Calculated properties

Vac_{O}^0 (4-fold site) in monoclinic Sr2IrInO6 in C2/m, monoclinic (pure-element reservoirs, 30-atom supercell) was studied in GGA-PBEsol, where its defect formation energy equals 3.4 eV.

Within HSE06 hybrid DFT, C_{i}^0 in trigonal Y2HfN3 in P-3m1, trigonal (pure-element reservoirs, 24-atom supercell) (remark: doubtful: it includes the strain energy of another functional's geometry) is found to have a defect formation energy of 3.9 eV.

The (10-10) face of hexagonal CaZnPb in P6_3mc, hexagonal (12.2 Å thick film) was studied in GGA-PBEsol, where its work function equals 4.1 eV.

Within WC, a neutral Si-on-Al antisite in a sheet of AlPSiS (48-atom cell) (remark: doubtful) is found to have a work function of 4.1 eV.